An O atom (bonded to 1 In and 2 Ga; 2.94 Å from the defect) at an O vacancy (charge +2; the missing O was bonded to 1 In, 1 Ga and 1 Zn; nearest metals In at 2.1 Å, Ga at 2.4 Å, Zn at 2.7 Å, Ga at 3.6 Å and Ga at 3.7 Å) in a-InGaZnO4 model prepared by cooling at 3 K/ps was studied in HSE06 on r2SCAN geometries (remark: such values missed their lab check; a learned potential made the glass; includes a lasting rearrangement of the glass), where its ¹⁷O NMR quadrupolar coupling parameter C_Q equals 5.81 MHz.

A Nb dopant on a Hf site next to a Zr dopant on a Hf site in baddeleyite-type HfO2 (charge 0, spin 1/2, about C1 symmetry, nucleus: O with 1 Nb at 2.04 Å, 1 Zr at 2.04 Å and 1 Hf at 2.14 Å, 2.04 Å from the atom with the most spin) was studied in DFT-HSE06, where its ¹⁷O principal hyperfine coupling constant (smallest in magnitude) equals -4.58 MHz, its ¹⁷O principal hyperfine coupling constant (middle by magnitude) equals 6.57 MHz, its largest-magnitude principal value of the ¹⁷O hyperfine tensor equals 7.23 MHz and its A_iso^core(¹⁷O) equals 1.23 MHz.

SiHCl3* → SiHCl2* + Cl* on I-precovered, Si-terminated NbSi2(10-12) (5.2 I/nm²) (periodic surface cell of 1.53 square nanometres) was studied in RPBE//rev-vdW-DF2, where its reverse activation barrier from the separately adsorbed products equals 2.33 eV and its apparent activation energy relative to the gas-phase reactant equals 2.52 eV.

A Zn atom (bonded to 4 O at 1.89 to 2.11 Å) in gallium zinc oxide (amorphous, 1 Ga per 5 Zn) (quenched sample no. 6, free of defects) was studied in DFT-r2SCAN (remark: such values missed their lab check; a learned potential made the glass), where its nuclear quadrupole coupling constant C_Q of ⁶⁷Zn equals 41.9 MHz and its asymmetry ηQ of the quadrupole coupling tensor equals 0.59.

Within DFT-r2SCAN, a hydroxyl's O at interstitial H (charge +1) in gallium zinc oxide (amorphous, 1 Ga per 1 Zn) (remark: such values missed their lab check; a learned potential made the glass; some sites include a lasting rearrangement of the glass) is found to have a mean absolute nuclear quadrupole coupling constant C_Q of oxygen-17 across 32 sites of 5.92 MHz, a ¹⁷O NMR quadrupolar coupling magnitude abs(C_Q), lowest of 32 sites of 2.72 MHz, a max abs(C_Q) of ¹⁷O over 32 sites of 7.39 MHz, a ¹⁷O C_Q magnitude std. dev. (1σ, 32 sites) of 1.14 MHz, a mean absolute value of C_Q(O-17) over the 6 sites bonded to 2 Ga of 7.03 MHz and a mean magnitude of the ¹⁷O quadrupolar coupling constant C_Q over the 12 sites coordinated by 1 Ga and 1 Zn of 6.30 MHz.

Within DFT-HSE06, a Mg dopant on an Al site next to a S dopant on a N site in wurtzite AlN (P6_3mc, No. 186) (charge +1, spin 1/2, about Cs symmetry, nucleus: N with 3 Al at 1.90 to 1.96 Å and 1 Mg at 2.12 Å, with the most spin) is found to have an isotropic part of the nitrogen-14 hyperfine tensor of 18.0 MHz, an axial part b of the ¹⁴N hyperfine interaction (A∥ = a_iso + 2b) of 33.0 MHz, a ¹⁴N NQCC of 5.27 MHz, an asymmetry of the EFG tensor of 0.06, a net unpaired spin inside the atomic Voronoi polyhedron of 0.698 electrons and a s-projected spin magnetization within the atom's PAW sphere of 0.016 electrons.

A S dopant on a P site next to an In vacancy defect in zinc-blende InP (charge 0, spin 1, about Cs symmetry, nucleus: P with 4 In at 2.56 Å, 4.05 Å from the atom with the most spin, mean of 2 alike) was studied in PBEsol on HSE06 geometries (remark: the ground state is unsure), where its net unpaired spin inside the atomic Voronoi polyhedron equals 0.051 electrons.

Within r2SCAN+rVV10, the etch step (*Si)Si(OH)3 + H(g) → *Si• + SiH(OH)3(g) (H• breaking the last Si-Si back bond) on Si(111), with one H on each top Si atom (1.15 nm² cell) (remark: a state is metallic, and so sensitive to the k-mesh) is found to have a change in outward dipole moment per cell from the initial surface to the transition state of 0.06 e Å and a q_Hirshfeld(reacting H, TS) of -0.06 e.

A vanadium dopant on a Si site next to the C self-interstitial in 4H-SiC (lowest-energy configuration for each charge state) was studied in DFT-HSE06 (remark: not checked against measurements), where its relaxation volume of the defect with charge 0 equals 13.6 Å3, its dE_f/dε for biaxial strain in the (001) plane, tension positive, q = 0 equals -486 meV/%, its strain derivative of the defect formation energy for uniaxial stress along [100] (tensile strain positive), charge state 0, minimum over defect orientations equals -247 meV/% and its highest slope of formation energy vs. tensile strain among defect orientations, uniaxial stress along [100], charge 0 equals -82 meV/%.

S-covered ZrN(100) at a coverage of 9.5 S atoms/nm², starting from the clean surface (in-plane supercell area: 0.84 nm2) was studied in rev-vdW-DF2//r2SCAN+rVV10 (remark: a rebuilt layer, which a real surface needn't reach; the slab may be too thin), where its WF equals 6.35 eV and its work function change upon surface modification equals 3.63 eV.

A Cr dopant on an In site in ZB InAs (charge state +1, 2 unpaired electrons) was studied in DFT-PBEsol (remark: the host's gap nearly or wholly closes in this functional; sensitive to a small gap between the defect's levels), where its isotropic on-site force constant of Cr equals 10.6 eV/Å².

Within optB88-vdW//rev-vdW-DF2, *CCCH2CH2CH(O)CO → *CCCH2CH2CH(C)O + *O over Ir(100) (remark: the same calculation in rev-vdW-DF2 missed its lab check) is found to have a reaction barrier measured from the adsorbed reactant of 1.24 eV.

substitutional rhenium on an nickel site in a-Ni50Zr50 (site-averaged) was studied in DFT-r2SCAN (remark: not checked against measurements; a learned potential made the glass; only 2 sites gave a value), where its substitutional defect formation energy (bulk Re and bulk Ni reservoirs) equals 0.78 eV.

Within RPBE//r2SCAN+rVV10, the reaction OH(surface) + 1/2 Br2(g) → Br(surface) + 1/2 O2(g) + 1/2 H2(g) on hydroxylated rutile SnO2(110) with 4.7 terminal and 4.7 bridging OH per nm², 0.8 OH per nm² of which were then replaced by Br (in-plane supercell area: 1.29 nm2) (remark: not checked against measurements; sensitive to the slab's thickness) is found to have a mean differential reaction energy over the range from zero to this coverage of 1.52 eV.

Within PW6B95-D3(BJ)//ωB97X-D3(BJ), the product-side complex in the gas-phase protolytic ligand exchange Al(CH3)2Cl + HBr → Al(CH3)2Br + HCl (in the singlet electronic state) (remark: not checked against measurements) is found to have a H_rel (298 K, separated reactants as zero) of -27.5 kJ mol⁻¹.

The band of the symmetric C-H stretch of CH3 bonded to Si (3 modes per cell) at the reacting site before the step O-SiMe3* + TiCl4 → O-TiCl3* + SiMe3Cl (earlier: SiMe3(NMe2) binds at O-H and loses NMe2 as HNMe2) on hydroxylated α-Al2O3(0001) (15.3 bridging OH/nm²) (slab model with a cell area of 1.4 nm²) was studied in r2SCAN+rVV10 (remark: such values missed their lab check in r2SCAN+rVV10), where its mean harmonic wavenumber weighted by IR intensity equals 2998 1/cm, its Morse estimate of the anharmonic vibrational wave number equals 2870 1/cm and its harmonic frequency with H replaced by D equals 2154 1/cm.